Q: What does optB88-vdW//rev-vdW-DF2 give for dissociation of adsorbed cyclo[CCH₂CH₂CHCHCH₂CH₂CH] into cyclo[CCH₂CH₂CHCHCH₂CHCH]* and H* on Rh(100) (remark: not checked against measurements)?
A: The ΔE of reaction with adsorbates at infinite separation is -0.52 eV.

Q: What does HSE06-D3(BJ)//r2SCAN+rVV10 give for the reaction O-GaEt2* + N2H4 → O-GaEt(NHNH2)* + C2H6 (co-reactant's ligand exchange; following O-H* + GaEt3 → O-GaEt2* + C2H6; the grafted Ga is bonded to one O and one OH of the surface) on α-cristobalite SiO2(101) with 4.9 single silanols per nm² (1.63 nm² cell) (remark: not checked against measurements)?
A: The ΔE_rxn (separated reactants → separated products) is -0.55 eV, the net energy change from isolated reactants to isolated products at the most favorable site examined is -0.74 eV, the energy of the adsorbed products relative to the separated reactants, prior to desorption is -0.85 eV and the gaseous product desorption energy is 0.30 eV.

Task: estimate the rev-vdW-DF2//r2SCAN+rVV10 result for the reaction C2H5* + H* → C2H6(g) (recombinative desorption) at two bonded surface atoms (In-C2H5 and P-H) on otherwise clean (110)-oriented InP surface (1.47 nm² surface cell) (remark: not checked against measurements).
Answer: energy of reaction to the separated products -0.16 eV, reaction energy, final state = products on the surface before desorption -0.41 eV and product desorption energy 0.25 eV

Task: estimate the rev-vdW-DF2 result for the bond scission of adsorbed CH₂CCHCCH that gives CHCCHCCH* and H* on iridium (100) (remark: not checked against measurements).
Answer: ΔE of reaction with adsorbates at infinite separation -0.06 eV